{"formula": "tetragonal Pt3Ge", "sg": "#140", "xc": "HSE06 hybrid DFT", "density of states N(E) averaged over approximately EF ± 0.4 eV [states/eV per atom]": 0.235}
{"formula": "cubic AlCu2Ti", "sg": "#225", "case": "Re_Ti, substituted fraction x = 1/8", "xc": "DFT-LDA", "density of states N(E) averaged over approximately EF ± 0.4 eV [states/eV per atom]": 0.565}